Computed values

Compound, Case, Theory, C_Q(¹¹⁵In) [MHz], Quadrupolar asymmetry parameter η_Q, net unpaired spin inside the atomic Voronoi polyhedron [electrons], net s-electron spin within the atom's projector augmented-wave sphere [electrons], d-projected spin magnetization within the atom's PAW sphere [electrons]
cubic indium oxide, "indium-site gallium neighboring indium-site gallium, charge +1, spin 1/2, on the In site with 6 O at a mean 2.18 Å and the In site with 6 O at a mean 2.19 Å, about C1 symmetry, nucleus: In with 6 O at 2.09 to 2.32 Å, 4.85 Å from the atom with the most spin", HSE06, -198, 0.26, 0.000, -0.001, 0.001